First-principles data

HSE06 ΔSCF on r2SCAN+rVV10 geometries gives a C atom (in CH3AlCl; bonded to 3 H and Al) of the adsorbed product of the step N-H* + AlMe2Cl → N-AlMeCl* + CH4 on AlN(101̄0) slab with each top Al terminated by a single NH₂ and each top N by a single H (coverage = 1.08/nm2) (remark: its lab check passed, but had no case like this; the product may have lower forms) a C 1s binding energy (referenced to the vacuum level of the adsorbate-free surface, calibrated to one measured line) of 287.90 eV.
r2SCAN ΔSCF on r2SCAN+rVV10 geometries gives a C atom (bonded to 2 H and C, and to Ga of the surface) of intact adsorbed C2H4 on bare amorphous InGaZnO₄ substrate (coverage = 0.86/nm2) (remark: its lab check passed, but had no case like this; one small patch, and a learned potential made the glass; a bond of the surface opens) a C 1s binding energy (referenced to the vacuum level of the adsorbate-free surface, calibrated to one measured line) of 289.50 eV.